First-principles data

α-V2O5 (space group Pmmn, No. 59), element: Li | r2SCAN+U | mean potential for lithium intercalation: 3.28 V | gravimetric capacity when filled with Li: 142 mAh/g